Simulation summary

- CH₃CHCH₃* → CH₃CCH₃* + H* on the Al-terminated Ni₂Al₃(10-11) surface: r2SCAN+rVV10//rev-vdW-DF2 (remark: the same calculation in rev-vdW-DF2 missed its lab check) energy barrier for the surface reaction from the adsorbed initial state 1.40 eV
- the aqueous equilibrium [Pb(C6H4O2)(H2O)2] + C6H4O2²⁻ ⇌ [Pb(C6H4O2)2]²⁻ + 2 H2O, ligand, in any protonation state: catecholate: PBE0-D3(BJ)/SMD//B3LYP-D4 with no outer waters (remark: the same calculation in ωB97M-V/SMD missed its lab check; the method's mean absolute error on like measurements is 10.0 log units) log10 K_assoc at T = 25 °C 13.7
- hexagonal La₂O₃ (P-3m1), zinc-for-lanthanum substitution (Zn_{La}), charge 0, spin 1/2, about Cs symmetry, nucleus: La with 7 O at 2.34 to 2.79 Å, 2.75 Å from the atom with the most spin, mean of 2 alike: DD-PBE0 on HSE06 geometries (remark: a lower, rearranged state exists) spin-up minus spin-down electron count in the atom's Voronoi cell -0.004 electrons
- amorphous Ga-Zn oxide (Ga:Zn = 5:1), O atom (bonded to 3 Ga; 2.62 Å from the defect) at an O vacancy with one H 2.0 Å away (charge -1; as H on metal; the missing O was bonded to 3 Ga; the metals nearest to the vacant site are Ga at 1.2 Å, Ga at 1.5 Å, Ga at 2.9 Å, Ga at 3.3 Å and Ga at 3.5 Å): r2SCAN (remark: such values missed their lab check; a learned potential made the glass; metals trap two of the electrons; includes a lasting rearrangement of the glass) ¹⁷O quadrupole coupling constant (C_Q) 5.20 MHz, electric field gradient asymmetry parameter 0.47
- bare Ru(0001), band of the skeletal bend at N bonded to two C and two Ru (mixed with the skeletal bend at Ru bonded to N and 9 Ru; torsion of CH3 bonded to N; the lower in wavenumber of 2 such; one mode per cell) at the reacting site after the step Ta(NMe2)5 → Ta(NMe2)4* + NMe2*, 1.0 nm² cell: rev-vdW-DF2 (remark: such values missed their lab check in r2SCAN+rVV10; the product may have lower forms) harmonic wavenumber 315 cm-1
- gas-phase abstraction Ir(EtCp)(CO)2 + CH₃ → Ir(cyclo[C(CHCH₃)CHCHCHCH])(CO)₂ + CH₄: transition-state theory with Eckart tunneling on r2SCAN-D4//ωB97X-D3(BJ) (remark: not checked against measurements) log₁₀[k_∞(100 °C)/(cm³ molec⁻¹ s⁻¹)] -15.7, log₁₀[k_∞(200 °C)/(cm³ molec⁻¹ s⁻¹)] -15.2, log₁₀[k_∞(300 °C)/(cm³ molec⁻¹ s⁻¹)] -14.9, log₁₀[k_∞(400 °C)/(cm³ molec⁻¹ s⁻¹)] -14.6
- bare monoclinic HfO2(001), F atom (bonded to C) of intact adsorbed CHF3, coverage 0.95 per nm²: HSE06 ΔSCF on r2SCAN+rVV10 geometries (remark: not checked against measurements; the surface is metastable, as it has a lower form; a bond of the surface opens) F 1s binding energy shift relative to F bonded to C in gas-phase CHF₃ 0.64 eV
- non-crystalline In-Ga oxide of metal composition In:Ga = 1:2, O atom (bonded to 1 In and 3 Ga; 2.81 Å from the defect) at interstitial H (charge +1; as a hydroxyl; nearest metals Ga at 2.4 Å, In at 2.6 Å, In at 2.7 Å, In at 2.9 Å and Ga at 3.1 Å): HSE06 on r2SCAN geometries (remark: such values missed their lab check; a learned potential made the glass) ¹⁷O quadrupole coupling constant (C_Q) -2.63 MHz
- CHCCHCHCHC adsorbed on the (010) surface of NiSi with mixed Ni/Si termination (lattice parameters b < a < c): optB88-vdW//rev-vdW-DF2 (remark: the same calculation in rev-vdW-DF2 missed its lab check; the surface itself rearranges) formation energy referenced to gas-phase CH₄ and H₂ 6.01 eV
- densified amorphous SiO2, reaction Si-O + NH3 → Si-NH2 + H-O of one molecule with one Si-O bond, at one 1.62 Å bond picked as typical, with the attacked Si bonded to 4 O, and the leaving O to 2 Si at an angle of 125° to the bond: r2SCAN on r2SCAN+rVV10 geometries (remark: the same calculation in r2SCAN+rVV10 missed its lab check on reaction energies; the glass is a bond-switching model; other bonds change too) E(product) − E(empty glass) − E(free molecule) 1.55 eV
- reaction Si2H6* + F* → SiH3SiH2* + HF* on Ru/Si-terminated CsCl-type RuSi(110) precovered with 12.3 F per nm², simulation cell of 0.97 nm² in the surface plane: rev-vdW-DF2 (remark: not checked against measurements; the surface itself rearranges; the layer rearranges into a lower form than its reference; an adsorbed state may be short-lived; it may split as it lands; a pose with a barely broken bond is lower; an adsorbate has partly split; the layer has a lower arrangement that the search missed; may include a further rebuilding of the surface) reaction energy relative to isolated adsorbed species, without coadsorbate interactions -0.09 eV
- substitutional W at the Ru site of the Σ5 (210)[001] symmetric tilt grain boundary in CsCl-type RuAl, 1 solute atom per 1.19 nm²: r2SCAN (remark: not checked against measurements; the host has moments that may be an artifact) Rice-Wang ΔW_sep per solute, most favorable free-surface site on either side of the fracture (< 0 embrittling) -0.42 eV, ΔW_sep (solute at its lowest-energy fracture-surface site) -0.06 J m-2, FS segregation energy of the solute from a substitutional site in bulk RuAl, minimum-energy site on either fracture surface (negative = bound) -2.26 eV
- Zn substituting for Al at the Σ5 (310)[001] symmetric tilt grain boundary in θ-CuAl2, 2.2 solute atoms per nm²: r2SCAN (remark: may include another fault beside the boundary) shortest Zn-Cu contact 2.41 Å, shortest Zn-Al contact 2.57 Å, Zn solute Bader net charge -0.46 e, Δδ_n (normal expansion, relative to clean GB) -0.04 Å
- aqueous oxidation of the Si-Si bond of SiH(OH)-SiH2 in the ring SiH(OH)(SiH2)5 (a cluster model of amorphous silicon) by HO2⁻, multistep oxidation in 1 M etchant with 3 extra explicit solvent waters: ωB97M-V/C-PCM//B3LYP-D4 (remark: this method missed its lab check) free energy of the pre-reaction complex with respect to the isolated reactants at 25 °C -16.1 kJ mol⁻¹, free energy of the Si–O bond-forming transition state TS1 relative to the isolated reactants at 25 °C 16.6 kJ mol⁻¹, G(adduct intermediate) − G(separated reactants) at 25 °C -11.7 kJ mol⁻¹, G_rel of TS2 (Si–O formation + Si–Si scission + O–O scission + H transfer, 25 °C, zero at isolated reactants) 7.6 kJ mol⁻¹, G_rel of the product complex (25 °C, reference: infinitely separated reactants) -533.3 kJ mol⁻¹
- gaseous Zr(iPr)(OMe)3, name: isopropyltrimethoxozirconium: G0W0@ωB97X-D3(BJ)//ωB97X-D3(BJ) (remark: not checked against measurements) electron binding energy of occupied level 19, numbered downward from the highest with degenerate levels taken together 29.8 eV, electron binding energy of occupied level 20, numbered downward from the highest with degenerate levels taken together 36.7 eV
- reaction 5 TiF4(g) + 112/9 SiCl4(g) + 16 H2(g) → Ti5Si3(s) + 80/9 SiCl2F2(g) + 5/9 SiF4(g) + 32 HCl(g): r2SCAN+rVV10//rev-vdW-DF2 (remark: this method missed its lab check, putting depositions too far uphill) E_elec(products) − E_elec(reactants) 21.54 eV, Δ_rG at 200 °C, p_i = 1 bar for every gas 15.29 eV, Δ_rG at 300 °C, p_i = 1 bar for every gas 13.95 eV, Δ_rG at 400 °C, p_i = 1 bar for every gas 12.61 eV
- NH₂NH on Rh(211) with 5.6 preadsorbed Cl atoms per nm², simulation cell of 1.07 nm² in the surface plane: r2SCAN+rVV10//rev-vdW-DF2 (remark: the same calculation in rev-vdW-DF2 missed its lab check on clean surfaces; the slab's lower magnetic state isn't used) formation energy referenced to gas-phase NH₃ and H₂ 0.64 eV, change in adsorption energy relative to the clean surface (positive = weaker binding) 0.34 eV
- Fe-doped wurtzite GaN with Fe on 4.17% of cation sites, zero stress, single Ga₄₆Fe₂N₄₈ SQS, monodomain state: LDA (remark: the same calculation in r2SCAN+rVV10 missed its lab check) piezoelectric charge coefficient (d33) 2.8 pm/V, piezoelectric charge coefficient (d31) -1.5 pm/V, piezoelectric charge coefficient (d15) -3.3 pm/V, substrate-clamped piezoelectric response d33,f along c 2.01 pm/V
- tetragonal rutile SnO₂, tin vacancy next to an antimony-for-tin substitution (V_{Sn}–Sb_{Sn}), minimum-energy configuration at every charge state: HSE06 (remark: not checked against measurements) relaxation volume for q = -2, E_F at the VBM 5.1 Å³, relaxation volume in charge state -2 with the Fermi level at the conduction band minimum -12.6 Å³
- cation-deficient rocksalt Zn₀.₆₇Mg₀.₃₃O with 4.17% Sn and 4.17% compensating vacancies on the cation sublattice, cell and ions relaxed to zero stress, single Zn₂₈Mg₁₆Sn₂O₄₈ SQS cell: r2SCAN (remark: not checked against measurements) cell parameter a 4.261 Å
- monoclinic ZrO₂, gallium-for-zirconium substitution next to a carbon-for-oxygen substitution (Ga_{Zr}–C_{O}), minimum-energy configuration at every charge state: HSE06 (remark: not checked against measurements) charge-state transition level (2+/+) referenced to the VBM 3.19 eV, pressure coefficient of the (+2/+1) transition level relative to the valence band maximum -14 meV/GPa, pressure coefficient of the depth of the (+2/+1) charge transition level below the conduction band edge 11 meV/GPa
- GaN(0001), with NH2 on three in four of the top Ga atoms and NH3 on the rest, O atom (in C5HF6O2, which has no bond to the surface; bonded to C; accepting an H bond from N; one of 2 alike) of reacted hexafluoroacetylacetone (enol) (split into C5HF6O2 (with no bond to the surface) and H (on N)), coverage 0.95 per nm²: HSE06 ΔSCF on r2SCAN+rVV10 geometries (remark: its lab check passed, but had no case like this; the slab has an unscreened polarization field; the slab's own field lowers the top's lines by roughly 0.2 eV against the substrate's; other products may be lower) O 1s binding energy (referenced to the vacuum level of the adsorbate-free surface, calibrated to one measured line) 535.19 eV
- a-In–Ga–Zn–O with cation ratio In:Ga:Zn = 4:1:1, In atom (with a share of the trapped electrons; neighbours O at 2.13, 2.23, 2.25 and 2.53 Å; nearest metal In at 2.96 Å; 1.79 Å from the defect) at an O vacancy (charge 0; the missing O was bonded to 4 In; nearest metals In at 1.8 Å, In at 2.1 Å, In at 2.2 Å, In at 2.8 Å and In at 3.5 Å): HSE06 ΔSCF on r2SCAN geometries (remark: not checked against measurements; a learned potential made the glass; includes a lasting rearrangement of the glass) E_B(In 3d) − ⟨E_B(In 3d, defect-free film)⟩ -0.32 eV
- Ge(001)-(2×1) with all other surface sites capped by H, reaction B2H6(g) → BH3* + BH3(g) (dissociative adsorption; one BH3 stays on the Ge atom) at the two atoms of one dimer (bare Ge and bare P), 2.56 nm² slab cell: rev-vdW-DF2//r2SCAN+rVV10 (remark: r2SCAN+rVV10 missed its lab check on barriers; a lower path may exist; no saddle was found; the path ends above the lowest product, and the step's own rise may be far lower) overall energy barrier including desorption (largest rise from any state to a later one) 1.44 eV
- β-Si₃N₄(0001) with 6.0 F per nm² and 6.0 NH per nm², one impact of a neutral 50 eV Ar atom, 0° incidence (along the normal), aimed 0.1 Å from the top Si atom, passing an F 1.1 Å above the top at 0.93 Å and an Si 0.1 Å below the top at 0.10 Å, slab temperature 0 K, at the time the force on the projectile peaks: PBEsol on r2SCAN geometries (remark: not checked against measurements; one trajectory, not a mean) E_pot relative to the resting slab plus the isolated projectile 17.98 eV
- sapphire (Al₂O₃), zirconium-for-aluminum substitution next to a lanthanum-for-aluminum substitution (Zr_{Al}–La_{Al}), charge +2, spin 1/2, about C1 symmetry, nucleus: La with 11 O at 2.13 to 3.07 Å, part of the defect, 4.13 Å from the atom with the most spin: HSE06 (remark: the isotropic part lacks core polarization) lanthanum-139 principal hyperfine constant closest to zero -3.14 MHz, principal ¹³⁹La hyperfine coupling of second-largest magnitude -3.75 MHz, largest-magnitude principal value of the HFC tensor A(¹³⁹La) 140 MHz
- the reaction Mo((CH3)3CN)2(N(CH3)2)2* → Mo((CH3)3CN)(N(CH3)2)2* + (CH3)3CN* on Si-terminated tetragonal MoSi2(112) precovered with 19.4 Mo per nm², 1.65 nm² cell: r2SCAN+rVV10//rev-vdW-DF2 (remark: the same calculation in rev-vdW-DF2 missed its lab check on clean surfaces' barriers; the clean surface was searched harder than the layer; only an estimate, as no saddle converged; the clean surface's value is doubtful) coverage-induced shift of the transition-state energy from its clean-surface value, both relative to the gas phase -4.97 eV
- clean Mo(110), Ti atom (in C4H12N2Ti; bonded to 2 N, and to 2 Mo of the surface) of the adsorbed product of the step Ti(NMe2)3* → Ti(NMe2)2* + NMe2* (earlier: Ti(NMe2)4 dissociates at its bond to NMe2), adsorbate coverage of 0.89 per nm²: RPBE ΔSCF on r2SCAN+rVV10 geometries (remark: not checked against measurements; the product may have lower forms; less sure for a transition metal in a compound) core-level Ti 2p3/2 binding-energy shift (relative to Ti bonded to 4 N in gaseous Ti(NMe2)4, after adding the adsorbate-free surface's work function) -1.98 eV
- Mo₂C (Pbcn), gallium-for-carbon substitution (Ga_{C}): RPBE on r2SCAN geometries (remark: not checked against measurements) solution energy of Ga relative to bulk Ga and diamond 4.57 eV
- amorphous CaMgSi2O6, reaction Si-O + HF → Si-F + H-O of one molecule with one Si-O bond, mean over 2 typical bonds: rev-vdW-DF2 on r2SCAN+rVV10 geometries (remark: barely checked against measurements; a learned potential made the glass; probably about 0.2 eV too low, to judge by coupled cluster on molecules; the search is unsure in glasses with a metal; many such bonds gave no path; the molecule may have easier ways to react; includes the molecule's move from another atom, where it may react more easily) ΔE‡ relative to the molecule's lowest minimum beside the bond 1.42 eV
- hydroxylated anatase TiO₂(001) at a terminal OH coverage of 4.7 nm⁻², Cl atom (in Cl5Si2; bonded to Si; one of 5 alike) of the adsorbed product of the step O-H* + Si2Cl6 → O-Si(SiCl3)Cl2* + HCl (SiCl3 = trichlorosilyl), adsorbate coverage of 0.78 per nm²: r2SCAN+rVV10 (remark: the real surface's full reconstruction is left out; the product may have lower forms) bonded Cl–Si distance 2.04 Å, vertical distance above the highest heavy atom of the adsorbate-free surface 4.3 Å
- amorphous In-Ga-Zn oxide (In:Ga:Zn = 10:1:1), O atom (neighbours Zn at 2.12 Å (which has 5 O), In at 2.13 Å (6 O), In at 2.14 Å (6 O), In at 2.26 Å (4 O); 3.0 Å from the defect) at an O vacancy holding one H (charge -1; as H on metal; the missing O was bonded to 4 In; nearest metals In at 2.0 Å, In at 2.4 Å, Zn at 2.6 Å, In at 2.8 Å and In at 2.8 Å): LAK ΔSCF on r2SCAN geometries (remark: not checked against measurements; a learned potential made the glass; it may ionize in a larger cell; metals trap two of the electrons, and in HSE06 such forms are almost never as stable as charge +1; includes a lasting rearrangement of the glass; without the cell's charged background, about 0.2 eV higher per unit of positive charge) E_B(O 1s) − ⟨E_B(O 1s, defect-free film)⟩ 0.10 eV